DFT results

## amorphous indium zinc oxide with an atomic In:Zn ratio of 1:2, O atom (of those within 4 Å) whose 1s level changes most at an O vacancy holding one H (charge +1)
HSE06 ΔSCF on r²SCAN geometries results
remark: not checked against measurements; a learned potential made the glass; some sites include a lasting rearrangement of the glass
intersite spread in the chemical shift of the O 1s photoelectron binding energy (1σ, 21 sites): 0.30 eV

## amorphous gallium zinc oxide with an atomic Ga:Zn ratio of 1:5, hydroxyl's O at interstitial H (charge +1)
HSE06 ΔSCF on r²SCAN geometries results
remark: a learned potential made the glass; some sites include a lasting rearrangement of the glass
intersite spread in the chemical shift of the O 1s photoelectron binding energy (1σ, 28 sites): 0.44 eV